formula; symmetry; system; functional; result
Cu3Al; Pmmn; free-standing 0.74 nm diameter [001] nanowire, with the a axis shorter than b, 16 atoms per repeat, as Al4Cu12; DFT (r2SCAN); "share of the bulk's bonds lost in the ideal cut (bonds of up to 3.08 Å) 33 %; share of undercoordinated atoms in the ideal cut 88 %"
AuAl2; Fm-3m; free-standing 0.57 nm diameter [110] nanowire, 6 atoms per repeat, as Al4Au2; DFT (r2SCAN); "share of the bulk's bonds lost in the ideal cut (bonds of up to 3.12 Å) 46 %; share of undercoordinated atoms in the ideal cut 100 %"